DFT results

| Compound | Symmetry | System | Method | dNN(Ru–Te) at q = -1 [Å] | Magnitude of the Ru displacement from its lattice site for defect charge -1 [Å] |
|---|---|---|---|---|---|
| BiSbTe3 | P2/m | ruthenium substitutional on bismuth, an ordered alloy | r2SCAN+rVV10 | 2.67 | 0.27 |